Computed values

SnIn2Te4, atomically thin sheet, fixed SnSc2Te4 cell; PBE; mean nearest-neighbour distance 2.982 angstrom; geometric thickness (center to center of the outermost atoms) 10.94 angstrom; avg. NN distance at the In site (6 neighbors) 3.042 angstrom